DFT results

Task: estimate the ωB97M-V/SMD//B3LYP-D4 result for the reaction of SiF$_3$(CH$_3$) with H$_2$O$_2$ in water to give SiF$_3$(OCH$_3$) and H$_2$O (undissociated molecules at 1 mol/L in pure water, no explicit solvent) (remark: checked against only a few measurements).
Answer: Δ$_r$G(25 °C) -306.4 kJ mol⁻¹ and ΔE$_{rxn}$ (electronic) -324.8 kJ mol⁻¹